DFT results

1. a-SiO2 (4.1 OH/nm²), reaction [C2H3O2]* + Mo(PhEt)2 → [C2H3O2]Mo(PhEt)* + PhEt (Mo(PhEt)2 = bis(ethylbenzene)molybdenum) at a full inhibitor layer of acetic acid (bound by AcOH + OH* → C2H3O2* + H2O; 3.4 per nm²), 1.45 nm² cell: HSE06-D3(BJ)//r2SCAN+rVV10 (remark: not checked against measurements; from a constrained structure, not a true saddle; one patch of a glass that a learned potential made; the slab has a lower form) apparent activation energy relative to the separated reactants 1.50 eV, ΔE‡ (from the adsorbed state) 2.24 eV
2. a-Si3N4 with 4.3 NH2/nm² and 4.3 NH/nm², reaction [C5H7O2]* + Ru(dmpd)2 → dmpd* + [C5H7O2]Ru(dmpd) (Ru(dmpd)2 = bis(2,4-dimethylpentadienyl)ruthenium) at a full inhibitor layer of acetylacetone (enol) (bound by Hacac + NH2* → C5H7O2* + NH3; 3.4 per nm²), less one molecule per cell,, 1.16 nm² cell: optB88-vdW//r2SCAN+rVV10 (remark: not checked against measurements; from a constrained structure, not a true saddle; its edge-sharing tetrahedra may be unusually reactive; one patch of a glass that a learned potential made; the slab has a lower form) apparent activation energy relative to the separated reactants 6.02 eV, ΔE‡ (from the adsorbed state) 7.19 eV